First-principles data

At the N12 level, HfAu2Al in Fm-3m shows an enthalpy of formation of -0.4 eV atom⁻¹.
According to r2SCAN, Cu1 O2 Sc1 in P-42_1m has an enthalpy of formation of -2.4 eV atom⁻¹.
In experiments on unstrained P (black phosphorus, Cmce), the band gap is 0.31 eV (single crystal, direct, bulk). According to r2SCAN+D4, P in Amm2 (+2% biaxial strain in the (001) plane) has a calculated smallest valence-to-conduction band gap at the same k-point of 1.236 eV.
According to r2SCAN+D3(BJ), Ba2 Br1 Lu1 O3 in P4/nmm has an enthalpy of formation of -3.3 eV atom⁻¹.
According to SG4, Be1 S4 Zn3 in I-42m has a wavenumber of the lowest-lying optical phonon at the Brillouin zone centre (negative if imaginary) of 94.83 cm⁻¹, an average electronic part of the relative permittivity of 5.901, a n∞ (orientational average) of 2.429 and a double refraction (ne − no) of -0.009.
According to PBEsol, Hf1 O8 Pb1 Zr2 in I-42m (at 7.5 GPa) has a total (electronic + ionic) dielectric constant of 45.
At the r2SCAN+D3(BJ)+SOC level, Al3 Ca2 in Fdd2 shows a calculated bandgap of 0.0 eV.
According to HSE06, C1 Ga1 Lu3 in Pm-3m has a cell volume per atom of 21 Å³ per atom.
According to PBEsol, Ni2 Ti1 in Fd-3m has an incompressibility of 205 GPa.
According to PBEsol, Mo1 O12 Y6 in R-3 (+3% uniaxial strain along [11-20]) has a cell volume per atom of 13 Å³ per atom.
According to PBEsol, Al1 N1 O1 Zn1 in Pmc2_1 has a cell volume per atom of 11 Å³ per atom.
At the r2SCAN-L level, Al1 B2 Ga1 N4 in Pm (+3% biaxial strain in the (010) plane) shows a strain energy of 29.50 meV atom⁻¹ and an avg. in-plane stress (+ = tension) of 18.28 GPa.
According to r2SCAN+D3(BJ)-ATM, Ca2 I1 N1 in P6_3/mmc (+2% biaxial strain in the (10-10) plane) has a strain energy of 6.466 meV atom⁻¹ and an avg. in-plane stress (+ = tension) of 2.230 GPa.
According to HSE06, As1 In4 P1 Sb2 in Amm2 has a cell volume per atom of 31 Å³ per atom.
At the PBEsol level, Ba1 H1 Mg1 P1 in P6_3mc shows a second-order elastic constant C13 of 26.67 GPa, a second-order elastic constant C33 of 72.88 GPa, a second-order elastic constant C44 of 35.08 GPa, a Poisson's ratio νH in the Hill approximation of 0.226, an aggregate compressional wave velocity VP of 4.950 km s⁻¹ and a transverse elastic wave velocity in the polycrystal of 2.946 km s⁻¹.
According to rVV10, Br2 Cl1 Nb1 O1 in C2 (remark: without LO-TO splitting) has a top zone-centre optical mode of 593 cm⁻¹.
At the HSE06 level, Ca4 Pd1 in Pm-3m shows an enthalpy of formation of -0.3 eV atom⁻¹.
According to LDA, Ag1 Hf4 Rh1 in P4/mmm has an enthalpy of formation of -0.4 eV atom⁻¹.
At the r2SCAN level, Au1 Ga1 Mg2 Se4 in I-42m (at 8 GPa) shows a wavenumber of the lowest-lying optical phonon at the Brillouin zone centre (negative if imaginary) of -33.98 cm⁻¹.
At the HSE06 level, LiRuF6 in P312 (+3% biaxial strain in the (11-20) plane, other dimensions held) shows a magnetic moment per atom of 0.4 μ_B/atom.
According to r2SCAN+D3(BJ)-ATM, Be2 N3 P1 in Cmc2_1 (-0.75% uniaxial strain along [001]) has a cell volume per atom of 8 Å³ per atom.
According to PBEsol, Ca1 Co2 O6 in P-31m (+0.75% uniaxial strain along [11-20]) has a DOS near EF (about ±0.2 eV) of 0.548 states/eV per atom, a spin polarization P close to the Fermi level of -93.77 %, a highest spin magnetic moment among all atomic sites of 1.119 Bohr magnetons, a strain energy of 0.311 meV atom⁻¹ and a uniaxial stress (+ tensile, − compressive) of 1.226 GPa.
According to TM, Hf2SiB6 in P6/mmm has a calculated bandgap of 0.0 eV.
At the HSE06 level, Ag1 Ba2 Br5 in C2/c (on the lattice of AgPb2Br5) shows a calculated bandgap of 3.6 eV.